{"formula": "layered hexagonal (held flat) AlN with Zn on 12.5% of the cation sites and compensating vacancies on 4.17% of the N sites", "case": "stress-free, one quasi-random Al42Zn6N46 cell", "xc": "r2SCAN+rVV10", "volume per cation site [Å³]": 19.85, "c/a ratio": 1.256}
{"formula": "wurtzite AlN co-doped with Li (4.17% of cation sites) and Si (8.33% of cation sites)", "case": "fully relaxed Al42Si4Li2N48 supercell, one special quasi-random structure", "xc": "r2SCAN+rVV10", "volume per cation site [Å³]": 20.55, "c/a ratio": 1.601, "mean internal parameter u": 0.3815}
{"formula": "Pca2₁ HfO2", "case": "(001) film, 0% biaxial strain, lowest-barrier unconstrained switching path found, 32 f.u.", "xc": "r2SCAN+rVV10", "volume per cation site (at the transition state) [Å³]": 33.15, "calculated band gap (at the transition state) [eV]": 5.1}
{"formula": "cation-deficient rocksalt GaN with 18.8% Zr and 6.25% compensating vacancies on the cation sublattice", "case": "fully relaxed Ga36Zr9N48 supercell, one special quasi-random structure", "xc": "r2SCAN+rVV10", "volume per cation site [Å³]": 20.17}
{"formula": "orthorhombic Pbcn (non-polar) HfO2 doped with Mo at a 6.25% cation-site fraction, charge balanced by cation vacancies at a 3.12% cation-site fraction", "case": "fully relaxed Hf29Mo2O64 supercell, one special quasi-random structure", "xc": "r2SCAN+rVV10", "volume per cation site [Å³]": 35.48}
{"formula": "tetragonal (P42/nmc) HfO2 with Al on 6.25% of the cation sites and Nb on 6.25% of the cation sites", "case": "clamped to the polar phase's (001) plane at 0% biaxial strain, in its own lowest orientation, one quasi-random Hf28Al2Nb2O64 cell", "xc": "r2SCAN+rVV10", "remark": "the tetragonal cell is distorted, and is tetragonal only on average", "volume per cation site [Å³]": 33.04, "mean in-plane stress (positive if tensile) [GPa]": -1.5}
{"formula": "Sc-doped wurtzite AlN with Sc on 16.7% of cation sites", "case": "zero external stress, single Al40Sc8N48 SQS cell, concerted ferroelectric switching via layered hexagonal geometry", "xc": "r2SCAN+rVV10", "volume per cation site (at the transition state) [Å³]": 20.78, "c/a ratio (at the transition state)": 1.297, "calculated band gap (at the transition state) [eV]": 2.6}
{"formula": "Sc-doped wurtzite AlN with Sc on 50% of cation sites", "case": "(0001) film, 0% biaxial strain, one Al24Sc24N48 SQS", "xc": "r2SCAN+rVV10", "volume per cation site [Å³]": 23.89, "c/a ratio": 1.423, "mean internal parameter u": 0.4208, "mean in-plane stress (positive if tensile) [GPa]": 0.0}
{"formula": "wurtzite ZnO with Mg on 50% of the cation sites", "case": "(0001) film at -1% biaxial strain, one quasi-random Zn24Mg24O48 cell, lowest unconstrained path found for polarization reversal in 48 formula units", "xc": "r2SCAN+rVV10", "volume per cation site (at the transition state) [Å³]": 23.66, "c/a ratio (at the transition state)": 1.645, "calculated band gap (at the transition state) [eV]": 2.4}
{"formula": "orthorhombic antipolar HfO2 (space group No. 61, Pbca) containing strontium on 6.25% of its cation sites and charge-balancing oxygen vacancies on 3.12% of its O sites", "case": "fully relaxed Hf30Sr2O62 supercell, one special quasi-random structure", "xc": "r2SCAN+rVV10", "volume per cation site [Å³]": 33.53}
{"formula": "m-phase ZrO2 (P21/c) with a titanium content of 12.5% of all cations", "case": "in-plane lattice fixed to the polar phase's (111) plane at +2% biaxial strain, most stable orientation of this phase, one Zr28Ti4O64 special quasirandom structure", "xc": "r2SCAN+rVV10", "volume per cation site [Å³]": 33.30, "mean in-plane stress (positive if tensile) [GPa]": -1.5}
{"formula": "polar orthorhombic (Pca21) Hf0.5Zr0.5O2 with La on 6.25% of the cation sites, Sc on 6.25% of the cation sites and compensating vacancies on 3.12% of the O sites", "case": "stress-free, one quasi-random Hf14Zr14La2Sc2O62 cell, lowest unconstrained path found for polarization reversal in 32 formula units", "xc": "r2SCAN+rVV10", "remark": "the polar phase is strongly distorted", "volume per cation site (at the transition state) [Å³]": 34.37, "calculated band gap (at the transition state) [eV]": 3.7}